InSb3SeTe5 (R3m), neutral Se-on-Te antisite (site 4 of 5), 40-atom cell, from the pure elements; rev-vdW-DF2 (remark: doubtful: it includes the strain energy of another functional's geometry); E_f -0.20 eV
Sr2PtNSb (P4/mmm, #123), neutral vacant N site (VN), 30-site supercell, all Δμ = 0 relative to the elemental phases; HSE06 (remark: doubtful: it includes the strain energy of another functional's geometry); E_f 2.06 eV
Zr4SnC2Sb (P-6m2, #187), neutral vacant Zr site (VZr) (site 2 of 2), 32-site supercell, all Δμ = 0 relative to the elemental phases; r²SCAN+SOC (remark: doubtful); E_f 4.44 eV
Y4SiSe3 (I4/mmm), neutral Si vacancy, 32-atom cell, from the pure elements; AM05 (remark: doubtful: it includes the strain energy of another functional's geometry); E_f 2.52 eV
ordered Ag7Sn0.5Ge0.5 (Amm2, #38), neutral O at an interstitial site (O_i), 32-site supercell, all Δμ = 0 relative to the elemental phases; LDA (remark: doubtful: it includes the strain energy of another functional's geometry); E_f -1.15 eV
ordered Ge0.5Si0.5O2 (Pc, #7), neutral Si-on-Ge antisite defect (SiGe), 24-site supercell, all Δμ = 0 relative to the elemental phases; r2SCAN (remark: doubtful); E_f -3.83 eV
Ta2NbNi3Al6 (Cm, #8), neutral vacant Ta site (VTa) (next to 7 Al, 5 Ni and 2 Ta), 36-site supercell, all Δμ = 0 relative to the elemental phases; PBEsol; E_f 1.64 eV
CoCu3In6 (P3m1), neutral Cu interstitial, 30-atom cell, from the pure elements; r2SCAN; E_f 0.99 eV
W2Re2SSe7 (P1, #1), neutral W-on-Se antisite defect (WSe) (site 3 of 7), 24-site supercell, all Δμ = 0 relative to the elemental phases; LDA (remark: doubtful: it includes the strain energy of another functional's geometry); E_f 4.65 eV
Y3SeS2 (P-3m1, #164), neutral vacant Se site (VSe), 24-site supercell, all Δμ = 0 relative to the elemental phases; PBEsol; E_f 3.74 eV
Ge2Sb4STe7 (Cm, #8), neutral vacant Sb site (VSb) (site 1 of 4), 42-site supercell, all Δμ = 0 relative to the elemental phases; HSE06 (remark: doubtful: it includes the strain energy of another functional's geometry); E_f 1.56 eV
Y4P3Se (I4/mmm), neutral P interstitial, 32-atom cell, from the pure elements; PBEsol; E_f 3.12 eV